crystal & symmetry & functional & result \\
\hline
La₃Sn₇ & Cmmm, No. 65 & r2SCAN & mean Bader basin volume (La) 23.7 Å³; mean Bader basin volume (Sn) 31.1 Å³ \\
Li2NpF8 & I4/mmm & r2SCAN+U & mean Bader basin volume (Li) 3.5 Å³; mean Bader basin volume (Np) 13.0 Å³; mean Bader basin volume (F) 14.1 Å³ \\
BaRh₂Ga₃ & Cmcm, No. 63 & r2SCAN & mean Bader basin volume (Ba) 25.8 Å³; mean Bader basin volume (Rh) 20.3 Å³; mean Bader basin volume (Ga) 16.8 Å³ \\
BaMg4Pd2 & P42/mnm & r2SCAN & mean Bader basin volume (Ba) 27.7 Å³; mean Bader basin volume (Mg) 9.5 Å³; mean Bader basin volume (Pd) 46.9 Å³ \\
PtPSe4 & C2/m & r2SCAN+rVV10 & mean Bader basin volume (Pt) 17.1 Å³; mean Bader basin volume (P) 13.7 Å³; mean Bader basin volume (Se) 24.5 Å³ \\
Sr₂MgCu₃Ge₄ & P-4m2, No. 115 & r2SCAN & mean Bader basin volume (Sr) 18.3 Å³; mean Bader basin volume (Mg) 6.5 Å³; mean Bader basin volume (Cu) 17.2 Å³; mean Bader basin volume (Ge) 25.0 Å³ \\
Hf₂PtAu₃ & P4mm, No. 99 & r2SCAN & mean Bader basin volume (Hf) 12.6 Å³; mean Bader basin volume (Pt) 20.9 Å³; mean Bader basin volume (Au) 20.7 Å³ \\
SrCoF4 & I41/a & r2SCAN+U & mean Bader basin volume (Sr) 15.9 Å³; mean Bader basin volume (Co) 10.8 Å³; mean Bader basin volume (F) 14.8 Å³ \\
K₂Pd₃ThS₆ & Fmmm, No. 69 & r2SCAN+rVV10 & mean Bader basin volume (K) 21.4 Å³; mean Bader basin volume (Pd) 19.8 Å³; mean Bader basin volume (Th) 20.3 Å³; mean Bader basin volume (S) 27.6 Å³ \\
GaSi64 & P-43m & r2SCAN & mean Bader basin volume (Ga) 14.3 Å³; mean Bader basin volume (Si) 20.1 Å³ \\
C₆H₁₄O₆ & P2₁, No. 4 & r2SCAN+rVV10 & mean Bader basin volume (C) 6.4 Å³; mean Bader basin volume (H) 4.3 Å³; mean Bader basin volume (O) 15.1 Å³ \\
C₁₀H₁₁BrN₃O₃Re & P-1, No. 2 & r2SCAN+rVV10 & mean Bader basin volume (Re) 14.2 Å³; mean Bader basin volume (C) 9.7 Å³; mean Bader basin volume (O) 19.6 Å³; mean Bader basin volume (N) 12.2 Å³; mean Bader basin volume (H) 5.9 Å³; mean Bader basin volume (Br) 38.7 Å³ \\
Cu₂TaS₄ & P-42m, No. 111 & r2SCAN+rVV10 & mean Bader basin volume (Cu) 13.4 Å³; mean Bader basin volume (Ta) 13.7 Å³; mean Bader basin volume (S) 27.2 Å³ \\
Y4InAl3 & P4/mmm & r2SCAN & mean Bader basin volume (Y) 18.0 Å³; mean Bader basin volume (In) 33.0 Å³; mean Bader basin volume (Al) 29.5 Å³ \\
Pd₂PtAu & R3m, No. 160 & r2SCAN & mean Bader basin volume (Pd) 14.8 Å³; mean Bader basin volume (Pt) 16.4 Å³; mean Bader basin volume (Au) 16.6 Å³ \\
SrZnAl & C2/m, No. 12 & r2SCAN & mean Bader basin volume (Sr) 20.4 Å³; mean Bader basin volume (Zn) 27.3 Å³; mean Bader basin volume (Al) 25.5 Å³ \\